Cd3HgSeTe3 in Cm, (010) surface, 4.5 Å film by HSE06 → average nearest-neighbor distance 2.682 Å, vertical distance between the film's topmost and bottommost nuclei 2.956 Å, shortest interatomic distance d_min 2.593 Å
Mg6AuBi2 in No. 189, (10-10)-oriented surface, film thickness 19.8 Å by r2SCAN → average nearest-neighbor distance 2.814 Å, vertical distance between the film's topmost and bottommost nuclei 17.86 Å, shortest interatomic distance d_min 2.724 Å
LaTi2Ga4, (100) film, around 14 Å in thickness, indices relative to the ordered structure's axes, outermost Ga exchanged for In by PBEsol → average nearest-neighbor distance 2.748 Å, vertical height h between the lowest and highest atoms 13.44 Å, substituent–host nearest-neighbor distance in the film 2.895 Å
Cd4S3Te in No. 160, (11-20)-oriented surface, film thickness 4.2 Å by HSE06 → average nearest-neighbor distance 2.500 Å, vertical distance between the film's topmost and bottommost nuclei 3.215 Å, shortest interatomic distance d_min 2.457 Å
V3Cr5 in No. 123, (110)-oriented surface, film thickness 10.1 Å by r2SCAN → average nearest-neighbor distance 2.416 Å, vertical distance between the film's topmost and bottommost nuclei 8.108 Å, shortest interatomic distance d_min 2.343 Å
NbPtCu, (11-20) film, roughly 9 Å in thickness, outermost Cu sites occupied by Li by PBEsol → average nearest-neighbor distance 2.570 Å, vertical height h between the lowest and highest atoms 7.643 Å, substituent–host nearest-neighbor distance in the film 2.529 Å
TlI-type TlBr, sheet, 4-layer slab by r2SCAN+rVV10 → average nearest-neighbor distance 3.101 Å, vertical height h between the lowest and highest atoms 21.91 Å, average layer-to-layer distance 6.153 Å
TiAu2Zn2 in Cmcm, (010) surface, 8.6 Å film by r2SCAN → average nearest-neighbor distance 2.689 Å, vertical distance between the film's topmost and bottommost nuclei 7.052 Å, shortest interatomic distance d_min 2.662 Å
Ti3Pt2NiGe3 in No. 156, (11-20)-oriented surface, film thickness 8.2 Å by r2SCAN → average nearest-neighbor distance 2.439 Å, vertical distance between the film's topmost and bottommost nuclei 6.486 Å, shortest interatomic distance d_min 2.342 Å
UAs in Pm-3m, (110) surface, 12.2 Å film by PBEsol → average nearest-neighbor distance 2.940 Å, vertical distance between the film's topmost and bottommost nuclei 9.981 Å, shortest interatomic distance d_min 2.869 Å
Li3CeSb2 in No. 164, (10-10)-oriented surface, film thickness 15.7 Å by PBEsol → average nearest-neighbor distance 2.781 Å, vertical distance between the film's topmost and bottommost nuclei 14.71 Å, shortest interatomic distance d_min 2.660 Å
KHfO3 in No. 15, (110)-oriented surface, film thickness 7.7 Å by r2SCAN → average nearest-neighbor distance 2.019 Å, vertical distance between the film's topmost and bottommost nuclei 5.935 Å, shortest interatomic distance d_min 1.522 Å
Ta4Mo5 in No. 139, (110)-oriented surface, film thickness 13.6 Å by r2SCAN → average nearest-neighbor distance 2.711 Å, vertical distance between the film's topmost and bottommost nuclei 11.20 Å, shortest interatomic distance d_min 2.673 Å
YIr2P2 in No. 129, (100)-oriented surface, film thickness 4.1 Å by r2SCAN → average nearest-neighbor distance 2.428 Å, vertical distance between the film's topmost and bottommost nuclei 2.512 Å, shortest interatomic distance d_min 2.308 Å
Pd7Ni5 in No. 12, (100)-oriented surface, film thickness 5.4 Å by r2SCAN → average nearest-neighbor distance 2.523 Å, vertical distance between the film's topmost and bottommost nuclei 3.832 Å, shortest interatomic distance d_min 2.430 Å
CaMnSb2 in No. 129, (101)-oriented surface, film thickness 4.0 Å by PBEsol (remark: not the ground state) → average nearest-neighbor distance 2.786 Å, vertical distance between the film's topmost and bottommost nuclei 3.488 Å, shortest interatomic distance d_min 2.564 Å
Cu2HfS3 in No. 12, (110)-oriented surface, film thickness 3.6 Å by r2SCAN → average nearest-neighbor distance 2.218 Å, vertical distance between the film's topmost and bottommost nuclei 4.086 Å, shortest interatomic distance d_min 2.164 Å
ZrTi2C3 in No. 139, (110)-oriented surface, film thickness 6.7 Å by r2SCAN → average nearest-neighbor distance 2.145 Å, vertical distance between the film's topmost and bottommost nuclei 4.589 Å, shortest interatomic distance d_min 2.075 Å
CoPt2Ni3 in No. 8, (010)-oriented surface, film thickness 5.3 Å by r2SCAN → average nearest-neighbor distance 2.423 Å
NiAu, (001) film, about 14 Å thick, with Ag for the outermost Au by PBEsol → average nearest-neighbor distance 2.502 Å, vertical height h between the lowest and highest atoms 11.61 Å, substituent–host nearest-neighbor distance in the film 2.634 Å
Cs2ThI6 in P-3m1, (0001) surface, 20.5 Å film by HSE06 → average nearest-neighbor distance 3.292 Å, vertical distance between the film's topmost and bottommost nuclei 17.74 Å, shortest interatomic distance d_min 3.051 Å
HfTi2C2N in No. 156, (11-20)-oriented surface, film thickness 6.2 Å by r2SCAN → average nearest-neighbor distance 2.026 Å, vertical distance between the film's topmost and bottommost nuclei 4.697 Å, shortest interatomic distance d_min 1.965 Å
Nb2VWC3 in No. 160, (11-20)-oriented surface, film thickness 7.7 Å by r2SCAN → average nearest-neighbor distance 2.052 Å, vertical distance between the film's topmost and bottommost nuclei 6.460 Å, shortest interatomic distance d_min 1.924 Å
double perovskite La2ZnPtO6, (010)-oriented surface, film thickness 11.4 Å by r2SCAN → average nearest-neighbor distance 2.076 Å, vertical distance between the film's topmost and bottommost nuclei 10.48 Å, shortest interatomic distance d_min 1.947 Å